crystal	symmetry	theory	enthalpy of formation [eV per atom]
Ag2MnV3S8	R3m	r2SCAN+rVV10	-0.87